Computed values

At the r2SCAN meta-GGA level, Ti5Pd6Al in Immm shows a d ln μ/d ln V of the magnetic moment μ of -0.02 and a B of 162 GPa. According to r2SCAN meta-GGA, tetragonal BiAg₂Ca₅ in I4/mcm has a d ln μ/d ln V of the magnetic moment μ of -0.64 and a B of 32.0 GPa. According to r2SCAN meta-GGA, monoclinic Mn₂Cr₆Ti in C2/m has a d ln μ/d ln V of the magnetic moment μ of 1.70 and a B of 75.8 GPa. According to r2SCAN meta-GGA, hexagonal MgY₂N in P6₃/mmc has a d ln μ/d ln V of the magnetic moment μ of 0.26 and a B of 64.3 GPa. According to r2SCAN meta-GGA, trigonal RhAgTeO₆ in P3̄1c has a d ln μ/d ln V of the magnetic moment μ of 7.66 and a B of 74.8 GPa. According to r2SCAN meta-GGA, orthorhombic CrCu₃Te₂S₂ in Cmm2 has a d ln μ/d ln V of the magnetic moment μ of -0.20 and a B of 37.5 GPa. At the r2SCAN meta-GGA level, La5YIn4 in P4/mmm shows a d ln μ/d ln V of the magnetic moment μ of 0.12 and a B of 45.7 GPa. According to r2SCAN meta-GGA, tetragonal Al₅Fe₂V in I4/mmm has a d ln μ/d ln V of the magnetic moment μ of 1.11 and a B of 133 GPa. At the r2SCAN meta-GGA level, hexagonal NiSc₆Se₂ in P6̄2m shows a d ln μ/d ln V of the magnetic moment μ of 0.96 and a B of 81.7 GPa. According to r2SCAN+rVV10, Y3Se in R-3m has a d ln μ/d ln V of the magnetic moment μ of 0.07 and a B of 53.9 GPa. According to r2SCAN meta-GGA, tetragonal Pt₆FeNb in P4/mmm has a d ln μ/d ln V of the magnetic moment μ of 0.26 and a B of 256 GPa. At the r2SCAN meta-GGA level, cubic Sn₄Cu₃O₁₂ in Im3̄ shows a d ln μ/d ln V of the magnetic moment μ of 0.04 and a B of 204 GPa.